Computed values

[rev-vdW-DF2] HPbOCl (Pnma), +4.5% shear strain between [001] and [010]: average nearest-neighbor distance = 1.727 angstrom, shortest bond length from Cl to its first coordination sphere = 2.519 angstrom, distance from chlorine to the furthest atom in its first coordination sphere = 2.747 angstrom
[PBEsol] Mo1 Si6 W2 (C222), ε_biax = +2.4% in the (100) plane, all other strains zero: average nearest-neighbor distance = 2.604 angstrom, shortest bond length from Si to its first coordination sphere = 2.598 angstrom, distance from silicon to the furthest atom in its first coordination sphere = 2.737 angstrom
[PBE] Bi1 La1 O1 S2, freestanding sheet, -0.8% in-plane biaxial strain: average nearest-neighbor distance = 2.526 angstrom, thickness t measured between outermost atomic centres = 11.38 angstrom, shortest bond length from S to its first coordination sphere = 2.508 angstrom, distance from sulfur to the furthest atom in its first coordination sphere = 2.864 angstrom
[rev-vdW-DF2] Cr2 S1 Se1 (P4mm), in the Fe2SSe lattice: average nearest-neighbor distance = 2.326 angstrom, average distance from the Cr site to its 8 nearest neighbors = 2.457 angstrom
[PBE] Ge5SiN8 (I-4), +2.25% shear strain between [100] and [001]: average nearest-neighbor distance = 1.818 angstrom, shortest bond length from Ge to its first coordination sphere = 1.843 angstrom, distance from germanium to the furthest atom in its first coordination sphere = 1.888 angstrom
[PBEsol] Ga5As4Sb (Cm), +4.5% uniaxial strain along [010], other dimensions held: average nearest-neighbor distance = 2.500 angstrom, shortest bond length from Sb to its first coordination sphere = 2.643 angstrom, distance from antimony to the furthest atom in its first coordination sphere = 2.648 angstrom
[PBE] Cr2 Ge1 I2 Pb1, freestanding sheet, +1.5% in-plane biaxial strain: average nearest-neighbor distance = 2.804 angstrom, thickness t measured between outermost atomic centres = 7.748 angstrom, shortest bond length from I to its first coordination sphere = 2.823 angstrom, distance from iodine to the furthest atom in its first coordination sphere = 2.883 angstrom
[PBEsol] HfSiC2 (P3m1), on the lattice of TiSiC2: average nearest-neighbor distance = 1.901 angstrom, average distance from the Hf site to its 4 nearest neighbors = 2.051 angstrom